Q: What does r²SCAN+rVV10 give for a gain peak (mostly the wag of CH2 bonded to C and Si) in the infrared difference spectrum (after less before, reacting groups only, field normal to the surface, 20 cm-1 line width) of the step O-H* + Si(nPr)Cl3 → O-Si(nPr)Cl2* + HCl on α-cristobalite SiO2(101) surface with 4.9 single silanol groups per nm² (A_cell = 1.6 nm²) (remark: such values missed their lab check in r2SCAN+rVV10; the product may have lower forms)?
A: The band position (harmonic approximation) is 1224 1/cm.

Q: What does rev-vdW-DF2 give for the band of the Si-H stretch of SiH bonded to three Si (2 modes per cell) at the reacting site after the step SiH3Cl(g) → SiH3* + Cl* (at two bonded surface atoms (bare Si and bare Si)) on otherwise H-passivated (110) surface of Si (A_cell = 1.3 nm²) (remark: the product may have lower forms)?
A: The intensity-weighted band centre (harmonic) is 2095 1/cm.